First-principles data

## Nb2Pt [I4/mcm]
HSE results
DOS within ~0.2 eV of E_F: 0.643 states/eV per atom
arithmetic mean of the Voigt and Reuss shear moduli: 105.1 GPa
aggregate Young's modulus Y (VRH): 274.1 GPa
C11: 366.6 GPa
C12: 187.9 GPa
C13: 130.9 GPa

## Cu1 Li1 Na1 P1 S4 [No. 82]
HSE results
remark: doubtful: the cell and its end members may not have kept one structure
energy of mixing ΔE_mix (reference states: Na2CuPS4 and Li2CuPS4, both in space group I-4): -16.26 meV/atom